{"compound": "AuGaPAs", "space_group": "R3m", "system": "(11-20) facet, d_slab = 3.9 Å", "method": "DFT-PBE", "mean density of states in a window of roughly ±0.2 eV centred on EF [states/eV per atom]": 0.420}
{"compound": "HfSnS2Se2", "space_group": "Pm", "method": "PBE+D3(BJ)", "lattice parameter a [angstrom]": 5.970, "length of lattice vector b [angstrom]": 3.679, "unit cell dimension c [angstrom]": 6.531, "theoretical density [g cm⁻³]": 6.012, "mean nearest-neighbour (NN) spacing [angstrom]": 2.580, "average nearest-neighbor distance around Sn (CN = 6) [angstrom]": 2.664}
{"compound": "MgHf2O5", "space_group": "Cmcm", "system": "(001) facet, d_slab = 10.5 Å", "method": "HSEsol", "EA [eV]": 1.7}
{"compound": "SiSeS", "space_group": "I212121", "method": "PET-OMat-S (machine-learned potential)", "E_f [eV per atom]": -0.5}
{"compound": "Sc2TiSiO7", "space_group": "Cm", "system": "(010) facet, d_slab = 8.7 Å", "method": "DFT-r2SCAN", "EA [eV]": 2.2}
{"compound": "Ga3Al3As3Bi2Sb", "space_group": "Cm", "system": "(010) facet, d_slab = 6.4 Å", "method": "DFT (LDA)", "remark": "doubtful: it includes the strain energy of another functional's geometry", "surface energy [J/m^2]": 0.7}
{"compound": "NbVO5", "space_group": "Cm", "system": "(010) facet, d_slab = 5.5 Å", "method": "DFT-PBE", "remark": "doubtful: it includes the strain energy of another functional's geometry", "surface energy [J/m^2]": 0.5}
{"compound": "Hf2SiGe", "space_group": "Pmmm", "method": "DFT-PBEsol", "mean density of states in a window of roughly ±0.4 eV centred on EF [states/eV per atom]": 0.482}
{"compound": "rhombohedral BiFeO3", "space_group": "R3c", "system": "Mg substituting for Bi, 1 in 6", "method": "DFT-PBEsol", "net μ_spin per cell [μB]": 0.994, "largest local magnetic moment (spin contribution) [μB]": 3.613}
{"compound": "In2Sb6Se6TeS5", "system": "freestanding sheet", "method": "LAK", "remark": "doubtful", "EA [eV]": 4.2}
{"compound": "InB2Al3P6", "space_group": "Cm", "method": "DFT-PBEsol", "directionally averaged hole effective mass (harmonic mean) [m0]": 0.380, "polycrystalline shear modulus in the Voigt-Reuss-Hill approximation [GPa]": 54.50, "Young's modulus (Voigt–Reuss–Hill average) [GPa]": 137.5, "highest Γ-point phonon frequency of the simulation cell [1/cm]": 695.8}
{"compound": "NiFe", "space_group": "P-6m2", "system": "(11-20) surface, 7.4 Å film", "method": "DFT-PBE", "magnetic moment per atom [Bohr magnetons per atom]": 1.7}